DFT results

β-Si₃N₄(0001) termination carrying 6.0 NH₂ + 6.0 NH per nm², F atom (in F5Mo; bonded to Mo; 2.1 Å above the adsorbate-free surface's top heavy atom; one of 4 alike) of reacted MoF6 (split into F5H2MoN (with NH2 from the slab, with no bond to the surface) and F (on Si)), adsorbed at a surface density of 0.67 × 10¹⁴ per cm² | r²SCAN ΔSCF on r²SCAN+rVV10 geometries (remark: its lab check passed, but had no case like this; other products may be lower; less sure, as electrons probably drifted into a level that the hole pulls down) | F 1s core-electron binding energy (CEBE) from the adsorbate-free substrate's vacuum level on a scale anchored to one measured line 688.98 eV
bare Cu(111) surface, ordered monolayer of the thiol C6HF5S (R-SH → RS* + ½ H2, R = pentafluorophenyl), packing density 3.04 molecules/nm², 1 per supercell | rev-vdW-DF2 (remark: this kind of calculation missed its lab check; without the metal adatoms that real thiolates bind) | monolayer thickness (top atom of the uncoated surface to top atom of the molecules, excluding H) 5.8 angstrom
Si-doped InAs (F-43m, 2.8×10²⁰ cm⁻³, 1.56% of In sites substituted), periodic dopant array, charge state q = 0, cell fixed to the undoped r2SCAN+rVV10 lattice, no SOC | TASK on r²SCAN geometries (remark: not checked against measurements) | number of conduction-band electrons per donor 1
AsGaIn≡As• defect near the interface of Al₂O₃ on As-ended In₀.₅Ga₀.₅As(001), 1.4 Å into the In0.5Ga0.5As from interface 2, the lower As-terminated (001) face of In0.5Ga0.5As against Al2O3, total charge 0, reaction: among the atoms of As• + H2O, a step that breaks O-H and forms As-H | RPBE (remark: one path at one site in one model; a more direct path may be much lower; the reactants have a lower arrangement; not checked against measurements) | forward activation energy 0.18 eV
trigonal tellurium (space group #152), Mgᵢ center | r²SCAN+rVV10 | d_NN(Mg–Te) at q = +2 2.84 angstrom | d_NN(Mg–Te) at q = 0 2.78 angstrom
C in place of one Rh atom 2.2 Å below the stepped Rh(211) surface, C relaxes off the site | r²SCAN+rVV10 on rescaled rev-vdW-DF2 geometries (remark: the same calculation in rev-vdW-DF2 missed its lab check on pure metals; the slab may have a lower magnetic state; metastable, as a structure with a displaced host atom lies lower) | formation energy of substitutional C at the Rh site with respect to CH₄(g) − 2 H₂(g) and Rh(s) 2.28 eV | segregation energy relative to the equivalent site 4.5 Å below the surface (negative if this site is favored) -1.40 eV
Ge(110) covered with hydrogen except at the reacting site, band of the Ge-H stretch of GeH bonded to three Ge (2 modes per cell) at the reacting site after the step SiH2Cl2(g) → SiHCl2* + H* (at two bonded surface atoms (bare Ge and bare Ge)), in-plane cell area of 1.4 nm² | r²SCAN+rVV10 (remark: the product may have lower forms) | average length of the bonds undergoing the stretching vibration 1.541 angstrom | Cartesian force constant of the bonded pair projected onto the bond axis 15.0 eV/Å²
c-Ge (Fd-3m) at a substitutional Bi doping level of 8.1×10²⁰ cm⁻³ (atomic fraction 1.85%), regularly spaced neutral dopants, constrained to the pristine r2SCAN cell, no SO coupling, CBM assigned to the L point | LAK on r²SCAN geometries (remark: the same calculation in HSE06 missed its lab check) | calculated doping-induced band gap change between the host-like band edges -0.064 eV
amorphous indium gallium zinc oxide with an atomic ratio of In:Ga:Zn = 4:2:3, O atom (bonded to 3 In at 2.05 to 2.12 Å), pristine, quenched model 6 | r2SCAN (remark: such values missed their lab check; a learned potential made the glass) | ¹⁷O quadrupole coupling C_Q (eQV_zz/h) 6.24 MHz | quadrupole asymmetry parameter η 0.54
boron nitride (space group #216), Mg_B center | r2SCAN | d_NN(Mg–N) at q = 0 1.82 angstrom | magnesium displacement from the lattice site in the 0 charge state 0.03 angstrom | d_NN(Mg–N) at q = -1 1.80 angstrom | magnesium displacement from the lattice site in the -1 charge state 0.00 angstrom
zircon-type hafnium orthosilicate, La_Hf center, charge state -1 | r2SCAN (remark: such values missed their lab check; the frozen core may make Si's shifts 10 to 20% too large) | Si 2p ΔBE (initial state, defective minus perfect crystal, 2-atom average at 3.1 Å from the defect center) -0.49 eV | initial-state Si 2p BE shift vs. pristine bulk (one atom, 3.7 Å from defect center) -0.46 eV
M-phase (P21/c) HfO₂ (001) film with 6 layers of metal ions and vacuum on both sides, 1 O per face in a 26 Å² surface unit cell, each replaced with 2 F | one-shot HSE06 on r²SCAN+rVV10 orbitals and geometries (remark: not checked against measurements) | E_surf (mean of both faces, relative to the crystal and free HF and H2O at 0 K) 0.0 J/m2 | E_rel w.r.t. bulk monoclinic P21/c, HF(g) and H₂O(g) at 0 K -4.1 meV per cation | ΔE per O → 2 F exchange vs. the bare slab (HF in, H₂O out, negative if favorable) -2.685 eV | ionization energy shift with respect to the bare film (referenced to the bulk band edge, average of both faces) -0.10 eV